When the reaction Al* + 3 F* + 3 Hacac(g) → Al vacancy + Al(acac)3(g) + 3 HF(g) at a top Al atom (originally bonded to 5 F) on α-AlF3(01-12), 5c site (lateral cell area of 1.92 nm²) is calculated with ωB97M-V//r2SCAN+rVV10 (remark: r2SCAN+rVV10 missed its lab check on which materials etch), the overall reaction energy per removed atom is 4.12 eV.

When the band of the skeletal bend at N bonded to two C and Hf (mixed with the skeletal bend at Hf bonded to three N and O; 2 modes per cell) at the reacting site after the step O-H* + Hf(NEtMe)4 → O-Hf(NEtMe)3* + HNEtMe on OH/H-terminated Si(100)-(2×1) (one of each per dimer, all OH on the same side of the dimer row) (lateral cell size 1.2 nm²) is calculated with r2SCAN+rVV10 (remark: not checked against measurements; this method's intensities are noisy on Si and Ge, and weak ones by twofold or more; the product may have lower forms), the IIR per cell (E ⊥ surface) is 14 km/mol.

We ran PBEsol ΔSCF on r2SCAN+rVV10 geometries on a surface Al atom (bonded to 6 Ni and 2 Al, and to Cl of the adsorbate; 0.2 Å above the adsorbate-free surface's top heavy atom; one of 2 alike) beside intact adsorbed MoO2Cl2 on clean NiAl(110) (θ = 1.08 nm⁻²) (remark: its lab check passed, but had no case like this; its calibration, in a metal, may not carry over) and found that its Fermi-referenced Al 2p3/2 XPS binding energy calibrated to a single measured peak is 72.89 eV.

When the point defect Ti(i) in orthorhombic TiSi2 in Cmcm (interstitial void site, not a split interstitial, lowest-energy configuration found) is calculated with RPBE + dilute-defect thermodynamics (remark: not checked against measurements), the apparent activation energy of defect formation at 300 °C in the perfectly stoichiometric compound is 5.30 eV, the apparent activation energy of defect formation at 300 °C for a 0.2 at.% Si excess is 6.11 eV and the apparent activation energy of defect formation at 300 °C for a 0.2 at.% Ti excess is 3.78 eV.

When Co migration by the vacancy mechanism in ZrN in Fm-3m (on Zr's site, paired with a vacancy of Zr, rich limits set by the pure elements or spontaneous vacancies, ignoring other compounds) is calculated with optB86b-vdW on r2SCAN geometries (remark: the same calculation in r2SCAN missed its lab check; diffusion in real samples may be far faster), the diffusion activation energy at the equilibrium vacancy concentration under Zr-rich conditions is 5.40 eV and the diffusion activation energy at the equilibrium vacancy concentration under N-rich conditions is 2.58 eV.

When antiparallel bilayer HfS2 sliding from AbC AcB to AbC BaC stacking (under +4% biaxial strain, stacking listed bottom to top, anions in uppercase) is calculated with HSE06-D3(BJ) on r2SCAN+rVV10 geometries (remark: not checked against measurements), the change in the electrostatic potential step (top vacuum minus bottom vacuum) is 19.9 mV and the switchable vertical polarization in 2D (half the absolute difference in areal dipole density between the two states) is 0.088 pC/m.

We ran HSE06 ΔSCF on r2SCAN geometries on an In atom (neighbours O at 2.04, 2.06, 2.15, 2.20, 2.53 and 2.59 Å; nearest metal Zn at 2.98 Å) in low-density amorphous structure of InGaZnO4 at 5.53 grams per cubic centimetre (no defects, quench #4) (remark: not checked against measurements; a learned potential made the glass) and found that its EB(In 3d) − ⟨EB(In 3d, defect-free film)⟩ is 0.11 eV.

We ran ωB97M-V//ωB97X-D3(BJ) on the gas-phase electron-impact dissociative ionization VOCl3 + e⁻ → Cl⁺ + VOCl2 + 2e⁻ (remark: not checked against measurements; unsure, as CCSD(T) disagrees) and found that its thermodynamic threshold energy at 0 K is 16.01 eV.